DFT results

With LC-ωPBE-D3(BJ)/SMD//B3LYP-D4, we obtain for the aqueous cleavage of the Si-F bond of Si(SiH3)3-F (a cluster model of silicon after a halogen's etch) by water (helped by F⁻) (3 additional explicit water molecules, 1 M etchant, associative mechanism) (remark: this method missed its lab check) a Gibbs energy barrier at 25 °C (largest rise from the reactants or any minimum reached first, even off the path) of 55.9 kJ/mol and a log10 of the Eyring rate per bond in s⁻¹ (25 °C, 1 mol/L of etchant) of 3.0.
Calculations on a single Cu adatom at a close-packed step of Ta(110) with DFT-PBEsol yield a distance to the nearest Ta atom (at the step's foot) of 2.47 Å, a Bader charge (at the step's foot) of -0.51 e and a magnitude of its Hirshfeld spin moment (at the step's foot) of 0.00 μB.
Calculations on CoSi2 (space group Fm-3m) (fluorite-type structure, in uniaxial strain normal to (111), lateral lattice held) with DFT-PBEsol yield a true tensile stress (at 18% tensile strain) of 28.9 GPa, a true tensile stress (at 21% tensile strain) of 31.8 GPa and a true tensile stress (at 24% tensile strain) of 33.4 GPa.
With r2SCAN+rVV10, we obtain for the reaction Zr-O + H2O → Zr-OH + H-O of one molecule with one Zr-O bond in ZrO2 glass (scission of a representative 2.02 Å bond, with 7 O around the attacked zirconium and 3 Zr around the leaving oxygen, whose other bonds lie 107° and 145° from it) (remark: a learned potential made the glass; other bonds change too; the attacked bond doesn't fully break) a zero-point correction to the reaction energy (from the free gas and the empty glass) of 0.13 eV.